| Crystal | Space group | System | Functional | Remark | Result |
|---|---|---|---|---|---|
| C2GeSi2 | R-3m | - | HSE06 | - | N(E) within ~0.2 eV of E$_{F}$ 0.138 states/eV per atom |
| TiFeIrZn | F-43m | - | PBEsol | - | N(E) within ~0.2 eV of E$_{F}$ 0.902 states/eV per atom; Fermi velocity averaged over the Fermi surface 2.135 10⁵ m/s; spin polarization near the Fermi level -74.46 %; maximum local spin moment 1.026 μB |
| Rh$_{7}$Sn | Fm$\bar{3}$m | - | LDA (VWN) | doubtful | N(E) within ~0.2 eV of E$_{F}$ 0.994 states/eV per atom |
| V$_{3}$MoSi$_{2}$Ge$_{2}$ | Pmm2 | - | SCAN+rVV10 | - | N(E) within ~0.2 eV of E$_{F}$ 0.602 states/eV per atom |
| Nb$_{2}$Pb | I4/mmm | - | vdW-DF3-opt1 | - | N(E) within ~0.2 eV of E$_{F}$ 0.468 states/eV per atom; Fermi velocity averaged over the Fermi surface 4.463 10⁵ m/s |
| Ga$_{4}$NP$_{2}$Sb | P3m1 | - | HSE06 | - | N(E) within ~0.2 eV of E$_{F}$ 0.083 states/eV per atom |
| Ta$_{4}$WV | P4/mmm | - | WC | - | N(E) within ~0.2 eV of E$_{F}$ 1.230 states/eV per atom |
| Y$_{2}$PdAg | P4/mmm | -1% biaxial strain parallel to (110) | PBEsol | doubtful | N(E) within ~0.2 eV of E$_{F}$ 0.780 states/eV per atom; Fermi velocity averaged over the Fermi surface 4.665 10⁵ m/s |
| PtAg | P$\bar{6}$m2 | - | LDA | - | N(E) within ~0.2 eV of E$_{F}$ 0.393 states/eV per atom; Fermi velocity averaged over the Fermi surface 8.773 10⁵ m/s |
| HfRu$_{4}$Zn$_{2}$Ge | P4/mmm | - | rSCAN | - | N(E) within ~0.2 eV of E$_{F}$ 0.901 states/eV per atom |
| SnSeTe | P$\bar{3}$m1 | - | rVV10 | - | N(E) within ~0.2 eV of E$_{F}$ 0.664 states/eV per atom |
| ScGaSb$_{2}$Te$_{6}$ | R3m | - | r2SCAN+rVV10 | doubtful | N(E) within ~0.2 eV of E$_{F}$ 0.243 states/eV per atom |